DFT results

crystal  symmetry  functional  formation enthalpy [eV atom⁻¹]
cubic SrPdAu4 intermetallic  F-43m, No. 216  SevenNet-0 (machine-learned potential)  -0.42
rhombohedral Ge2Sb2Se5  R3m, No. 160  rVV10  -0.24
monoclinic Zn2ScPd2 intermetallic  C2/m, No. 12  LDA  -0.65
rhombohedral Au2Ni3Sn2 intermetallic  R-3m, No. 166  MACE-MPA-0 (machine-learned potential)  -0.11
monoclinic Li2HgSiSSe3  Cm, No. 8  PBEsol  -0.76
rhombohedral cadmium indium nitride (Cd2InN)  R-3m, No. 166  SevenNet-l3i5 (machine-learned potential)  0.39
tetragonal titanium palladium antimonide (TiPd2Sb)  P4/mmm, No. 123  PBEsol  -0.55
tetragonal gold gallium sulfide (AuGaS2)  I-42d, No. 122  PBEsol  -0.38
La2TiNbGe2  P-4m2  PBEsol  -0.61
cubic TaRuCoZn intermetallic  F-43m, No. 216  RPA@r2SCAN  -0.29
MgCdTeS  Pm  PBEsol  -0.72
monoclinic lutetium niobium sulfide (LuNbS4)  P2/c, No. 13  HSE06  -1.41
monoclinic B2AsP  Cm, No. 8  PBEsol  -0.21
Nb2SnS2Se4  P3m1  rev-vdW-DF2  -0.71
MgHg2Zn3Te6  P3m1  PBEsol  -0.36
monoclinic barium silver gold antimonide (Ba2AgAuSb2)  Pc, No. 7  PBEsol  -0.82